Computed values

Formula  Space group  Case  observed  Method  Result
trigonal Te  P3121  -1% uniaxial strain along [11-20]  unstrained Te (A8, P3121): a = 4.46, c = 5.93 Å; unstrained Te (hexagonal-rhombohedral, P3121): density = 6.25 g/cm³  PBE+D3(BJ)  cell parameter a 4.308 angstrom; unit-cell parameter c 5.991 angstrom; crystal density 6.645 g/cm3; avg. NN distance rNN 2.917 angstrom; minimum first-shell distance around Te 2.916 angstrom; longest Te bond length in the first coordination shell 2.919 angstrom
AlGaNSb  #7  uniaxial strain ε = +0.5% along [001]  -  GGA-PBE  cell parameter a 6.568 angstrom; unit cell dimension b 7.893 angstrom; unit-cell parameter c 5.779 angstrom; crystal density 5.155 g/cm3; avg. NN distance rNN 2.119 angstrom; minimum first-shell distance around N 1.904 angstrom
InGaO3  R32  -0.75% biaxial strain in the (0001) plane  -  GGA-PBE  cell parameter a 5.305 angstrom; unit-cell parameter c 14.22 angstrom; crystal density 6.687 g/cm3; avg. NN distance rNN 2.051 angstrom; minimum first-shell distance around O 1.999 angstrom; longest O bond length in the first coordination shell 2.107 angstrom
Al7Ga  #123  -  -  GGA-PBEsol  cell parameter a 5.755 angstrom; unit-cell parameter c 3.931 angstrom; crystal density 3.298 g/cm3; avg. NN distance rNN 2.828 angstrom